DFT results

orthorhombic LaBiFe₂O₆ (#31) by r2SCAN -> ΔEf -2.12 eV/atom
orthorhombic Li₂Zn₃P₂H₂ (#19) by r2SCAN -> ΔEf -0.40 eV/atom
HfCrSn2 (Immm) by r2SCAN -> ΔEf -0.13 eV/atom
monoclinic La₂MgNiO₅ (#11) by r2SCAN+U -> ΔEf -3.01 eV/atom
orthorhombic MnCo₂B₂ (#65) by r2SCAN -> ΔEf -0.18 eV/atom
cubic Mo₂₆Si (#229), no spin by r2SCAN -> ΔEf -0.02 eV/atom
tetragonal Sc₂HfSi (#86) by r2SCAN -> ΔEf -0.48 eV/atom
rhombohedral YMo₆Se₈ (#148) by r2SCAN -> ΔEf -0.84 eV/atom